Simulation summary

Q: What does r2SCAN give for neutral antisite arsenic on the phosphorus sublattice (As(P)) in Al₂PAs (space group R3̄m) (32-atom cell)?
A: The mean outward displacement of first-shell atoms from the defect site is 0.053 Å and the maximum host-atom displacement is 0.061 Å.

Q: What does r2SCAN give for the CoTi₂ (100) surface (space group I4/mmm) (11.8 Å film)?
A: The electronic density of states near the Fermi level (within about 0.2 eV) is 0.844 states/eV per atom, the spin polarization around the Fermi energy is 8.62 % and the largest on-site spin moment is 1.244 μB.

Q: What does HSE06 give for neutral antisite arsenic on the phosphorus sublattice (As(P)) (next to 1 Al and 3 Ga) in Al₃Ga₅P₂As₆ (space group Pm) (32-atom cell, from the pure elements) (remark: doubtful: it includes the strain energy of another functional's geometry)?
A: The E_form is 0.13 eV.

Task: estimate the r2SCAN result for a vanadium dopant on a tantalum site in MoNb₃Ta (space group P1̄) (1 in 6).
Answer: electronic density of states near the Fermi level (within about 0.4 eV) 1.079 states/eV per atom